Computed values

1. reaction CHC* → CH* + C* on Al/Cu-terminated θ-CuAl2(101): rev-vdW-DF2 (remark: the saddle has no imaginary mode on a rigid slab; the surface itself rearranges) dTS(C–C) of the breaking bond 2.33 Å, Q_ads^TS (Bader, net) -3.63 e, zero-point energy correction to the forward activation energy -0.07 eV